1. Tl3NbS4 (I-43m): r²SCAN density 6.00 g/cm³, energy above competing phases -54 meV/atom, cohesive energy 3.86 eV/atom
2. K2NiCoF6 (No. 123): a test of r2SCAN+U's magnetic order (no splitting calculated) mean altermagnetic splitting in HSE06 0.000 eV
3. Na2LiAuO2 (No. 72): HSE06+D3 net moment 0.00 μB per atom
4. Bi2Al2Cr2O9 (No. 3): r²SCAN energy of formation -2.28 eV per atom
5. LiFe2Cl5 (No. 141): r2SCAN+U energy of formation -1.32 eV per atom
6. LiSrAlF6 (No. 163): HSE net moment 0.00 μB per atom
7. CsAgF4 (I4/mcm): r2SCANh computed least direct gap 3.62 eV, density 4.26 g/cm³
8. Pt5In4Al2 (No. 156): r²SCAN volume 17.7 Å³ per atom